Simulation summary

Task: estimate the LAK result for hexagonal CdHg2 (P6/mmm, no. 191).
Answer: volume 37.3 Å³ per atom

Q: What does PBE+D3(BJ) give for trigonal Sn2S3Se (P3m1, no. 156) ((0001) plane strained biaxially by +0.75%)?
A: The volume is 23.6 Å³ per atom.

Task: estimate the PBE+U result for GdCuGa4 (Cmcm).
Answer: volume 18.3 Å³ per atom

Task: estimate the LDA result for CdSnS2 (R3m) (-0.75% uniaxial strain along [1-100]).
Answer: volume 25.3 Å³ per atom